Computed values

- low-density amorphous InGaZnO4 (5.53 g/cm³), In atom (neighbours O at 2.06, 2.07, 2.10, 2.16 and 2.21 Å; nearest metal Ga at 2.99 Å; 2.66 Å from the defect) at an O vacancy (charge +1; the missing O was bonded to 2 In, 1 Ga and 1 Zn; nearest metals Zn at 1.7 Å, Ga at 1.9 Å, In at 2.3 Å, In at 2.7 Å and Zn at 3.8 Å): r²SCAN (remark: not checked against measurements; a learned potential made the glass; this method's Ga and In couplings were 30 to 70% too small in two measured radicals; the isotropic part lacks core polarization; this form is never the stable one in HSE06) isotropic ¹¹⁵In hyperfine coupling -55.8 MHz, principal ¹¹⁵In hyperfine value (smallest in size) -48.5 MHz, principal ¹¹⁵In hyperfine value (middle in size) -59.0 MHz, principal ¹¹⁵In hyperfine value (largest in size) -59.9 MHz